Simulation summary

With r²SCAN, we obtain for an O atom (bonded to 2 Ga and 1 Zn; 3.60 Å from the defect) at an O vacancy (charge 0; the missing O was bonded to 2 Ga and 1 Zn; nearest metals Ga at 1.6 Å, Ga at 1.8 Å, Zn at 2.5 Å, Zn at 3.0 Å and Zn at 3.4 Å) in amorphous oxide of Ga and Zn in the atomic ratio 1:5 (remark: not checked against measurements; a learned potential made the glass; with the core hole its sign may differ) an O 1s binding energy shift without final-state effects, relative to the O average in the defect-free film of -0.02 eV and a ΔE_B(O 1s, initial state) with respect to the same site in the defect-free cell of -0.03 eV. With r²SCAN, we obtain for an O atom (bonded to 2 Ga and 1 Zn; 3.02 Å from the defect) at an O vacancy holding one H (charge -1; as H on metal; the missing O was bonded to 2 Ga and 1 Zn; nearest metals Ga at 1.6 Å, Zn at 1.8 Å, Ga at 3.1 Å, Zn at 3.4 Å and Ga at 3.5 Å) in amorphous oxide of Ga and Zn in the atomic ratio 2:1 (remark: not checked against measurements; a learned potential made the glass; metals trap two of the electrons; without the cell's charged background, about 0.2 eV higher per unit of positive charge; with the core hole its sign may differ) an O 1s binding energy shift without final-state effects, relative to the O average in the defect-free film of -0.17 eV and a ΔE_B(O 1s, initial state) with respect to the same site in the defect-free cell of 0.08 eV.